DFT results

Q: What does DFT-r2SCAN give for FeHfMn₂SiTi in Cmc2₁, orthorhombic?
A: The density is 8.23 g/cm^3, the energy relative to competing phases is 42 meV atom⁻¹, the atomization energy per atom is 4.89 eV per atom and the electronic density of states at the Fermi level N(EF) is 0.86 per eV per atom.